We ran optB88-vdW on SnPSe3 in C2/m and found that its harmonic mean of the directional hole effective masses is 0.432 m0.

We ran GLLB-SC on calcium cyanamide in R-3m (+1.5% shear strain between [0001] and [1-100]) and found that its harmonic mean of the directional hole effective masses is 1.275 m0.

We ran GFN1-xTB (tight binding) on HfSi3C4 in P3m1 (at 20 GPa) (remark: doubtful) and found that its harmonic mean of the directional hole effective masses is 3.597 m0.

We ran rev-vdW-DF2 on GaB2N2P in Cm (at 15 GPa) (remark: doubtful) and found that its harmonic mean of the directional hole effective masses is 0.488 m0.

We ran PBE on SiGeO4 in F-43m (remark: doubtful) and found that its harmonic mean of the directional hole effective masses is 1.718 m0.

When cubic SrF2 in Fm-3m is calculated with PBE (remark: doubtful), the harmonic mean of the directional hole effective masses is 2.280 m0.

We ran rev-vdW-DF2 on a sheet of Ge2SeTe (-1% uniaxial strain in its plane, at right angles to a shortest lattice vector) and found that its harmonic mean of the directional hole effective masses is 0.119 m0, its energy difference ΔE with respect to the unstrained lattice is 0.271 meV/atom and its σ_2D (uniaxial, tensile positive) is -0.505 N/m.

When Zn2MgO3 in P3m1 is calculated with PBE, the harmonic mean of the directional hole effective masses is 0.815 m0.

We ran PBE on Hf3TiO8 in C222 (+2% biaxial strain in the (001) plane) (remark: doubtful) and found that its harmonic mean of the directional hole effective masses is 2.371 m0.

We ran PBE on mercury indium sulfide in P-42m (remark: doubtful) and found that its harmonic mean of the directional hole effective masses is 0.454 m0.

When zinc-blende CdS in F-43m is calculated with PBE+SOC, the harmonic mean of the directional hole effective masses is 0.305 m0. Experimentally, CdS (P63mc) has a hole mass of 0.8 m_e (300 K).

When θ-alumina (-2% uniaxial strain along [001]) is calculated with PBEsol, the harmonic mean of the directional hole effective masses is 4.301 m0, the energy difference ΔE with respect to the unstrained lattice is 3.561 meV/atom and the uniaxial stress (tension positive) is -5.847 GPa.

We ran PBE on cubic perovskite barium zirconate (-1.5% biaxial strain in the (001) plane) (remark: doubtful) and found that its harmonic mean of the directional hole effective masses is 1.226 m0.

We ran r2SCAN on SnSiO4 in Pc (+2% biaxial strain in the (001) plane, other dimensions held) (remark: doubtful) and found that its harmonic mean of the directional hole effective masses is 4.073 m0.

When Sr2NaO6Br in Fm-3m is calculated with SCAN (remark: doubtful), the harmonic mean of the directional hole effective masses is 1.467 m0.

We ran mBJ on Rb2PbSnF6 in P4/mmm and found that its harmonic mean of the directional hole effective masses is 0.366 m0.

We ran PBE on GaYN2 in P-4m2 and found that its harmonic mean of the directional hole effective masses is 1.464 m0, its polycrystalline shear modulus in the Voigt-Reuss-Hill approximation is 35.26 GPa, its E_Hill is 96.69 GPa, its elastic stiffness coefficient c11 is 209.0 GPa and its elastic stiffness coefficient c12 is 60.10 GPa.

When a 2D sheet of Pt2SnS2Te3Se is calculated with r²SCAN+rVV10 (remark: doubtful), the harmonic mean of the directional hole effective masses is 0.831 m0.

When InLiCs2Cl6 in R-3m is calculated with PBE, the harmonic mean of the directional hole effective masses is 1.960 m0.

When Ga3InSe3S in P3m1 (-1% biaxial strain in the (0001) plane) is calculated with vdW-DF-cx, the harmonic mean of the directional hole effective masses is 0.224 m0, the energy difference ΔE with respect to the unstrained lattice is 1.669 meV/atom and the average in-plane stress (σ_xx + σ_yy)/2 (tensile > 0) is -1.026 GPa.

We ran LDA on aluminum phosphide in Pa-3 and found that its harmonic mean of the directional hole effective masses is 0.290 m0.

When Al3GaIn2N6 in Cm (-3.6% biaxial strain in the (001) plane) is calculated with PBE+D4 (remark: doubtful), the harmonic mean of the directional hole effective masses is 1.043 m0.

We ran r2SCAN on MoWO6 in P21 (remark: doubtful) and found that its harmonic mean of the directional hole effective masses is 1.671 m0.

We ran PBEsol on Ge3Si3N8 in Cc (remark: doubtful) and found that its harmonic mean of the directional hole effective masses is 1.293 m0.